Simulation summary

S diffusion along the coincidence interface of Ir(111) with Al-terminated α-Al2O3(0001), 3:1 coincidence cell, rotation angle 30°, Al2O3 strained by -1.1% and -1.1% by GGA-PBEsol (remark: the same calculation in r2SCAN missed its lab check; an idealized interface; the cell's two interfaces act on each other across the thin layer) → energy of the substitutional S above the most stable state of S there 0.00 eV, energy of the pair of substitutional S and a vacancy on Ir sites above the most stable state of S there 0.30 eV, energy of the S interstitial or interstitialcy above the most stable state of S there 1.36 eV
S diffusion along the coincidence interface of Cu(111) with two sheets of 2H-MoS2, matched at 19:12 surface cells, rotated by 6.6°, MoS2 strained by -0.2% and -0.2% by r2SCAN+rVV10 (remark: the same calculation in r2SCAN missed its lab check; an idealized interface) → energy of the substitutional S above the most stable state of S there 0.00 eV, energy of the pair of substitutional S and a vacancy on Cu sites above the most stable state of S there 0.12 eV
S diffusion in bulk Rh by RPBE (remark: the same calculation in r2SCAN missed its lab check) → energy of the substitutional S above the most stable state of S there 0.00 eV, energy of the pair of substitutional S and a vacancy on Rh sites above the most stable state of S there 1.11 eV, energy of the S interstitial or interstitialcy above the most stable state of S there 0.73 eV
S diffusion along the coincidence interface of Cu(111) with C-terminated 3C-SiC(-1-1-1), matched at 13:9 surface cells, rotated by 13.9°, SiC strained by -1.4% and -1.4% by GGA-PBEsol (remark: the same calculation in r2SCAN missed its lab check; an idealized interface) → energy of the substitutional S above the most stable state of S there 0.00 eV, energy of the pair of substitutional S and a vacancy on Cu sites above the most stable state of S there 0.60 eV
S grain-boundary diffusion in fcc Au along the Σ5 (310)[001] symmetric tilt boundary by r²SCAN (remark: this method missed its lab check) → energy of the substitutional S above the most stable state of S there 0.00 eV, energy of the pair of substitutional S and a vacancy on Au sites above the most stable state of S there 0.08 eV, energy of the S interstitial or interstitialcy above the most stable state of S there 0.45 eV